Calculated properties

We ran r²SCAN+rVV10 on a (1 1 1)-oriented cubic NaCaP surface (F-43m) (remark: may be polar) and found that its E_surf is 0.68 J/m2.
We ran r2SCAN meta-GGA on a (21-30)-oriented hexagonal Ir6Sn5B2 surface (P-62m) and found that its E_surf is 1.30 J/m2.
When a (0 0 1)-oriented tetragonal Ni2PtBe2 surface (P4/nmm) (nonmagnetic calculation) is calculated with DFT (PBE), the E_surf is 1.63 J/m2.
We ran r2SCAN meta-GGA on a (10-14)-oriented rhombohedral Li2Al3AsO8 surface (R-3m) and found that its E_surf is 1.79 J/m2.
When a (1 0 0)-oriented tetragonal PdTl2 surface (I4/mcm) is calculated with DFT (PBE), the E_surf is 0.45 J/m2.
When a (2 0 1)-oriented orthorhombic Ba3In2N2 surface (Cmcm) is calculated with r²SCAN+rVV10, the E_surf is 0.64 J/m2.
We ran r2SCAN meta-GGA on a (1 0 1)-oriented tetragonal Cu2Ge5Te4Se8 surface (I-4) and found that its E_surf is 0.43 J/m2.
When a (1 1 1)-oriented fluorite-type vanadium dihydride surface is calculated with r²SCAN+rVV10, the E_surf is 1.44 J/m2.